Calculated properties

At the r²SCAN level, the 11 O atoms (those within 4 Å of the defect) at an O vacancy (charge 0; the missing O was bonded to 1 In and 2 Ga; nearest metals Ga at 1.6 Å, In at 1.9 Å, Ga at 2.4 Å, Zn at 2.8 Å and In at 3.6 Å) in amorphous 1:2:1 indium-gallium-zinc oxide (remark: not checked against measurements; a learned potential made the glass) shows a mean initial-state O 1s binding-energy shift (relative to the same atoms without the defect) of 0.02 eV.